Simulation summary

a single Mo adatom on Ta(110) with Cu in a quarter of its top layer was studied in r2SCAN+rVV10 (remark: the added element's arrangement is assumed), where its shortest adatom–Ta bond length at the saddle point of the hop with the lowest activation energy equals 2.40 Å, its h$_{TS}$ of the easiest hop (zero at the clean surface's outermost atom) equals 1.79 Å, its Bader charge at the saddle point of the lowest-barrier hop equals -0.34 e and its unsigned Hirshfeld spin moment of the adatom in the transition state for the easiest hop equals 1.25 μB.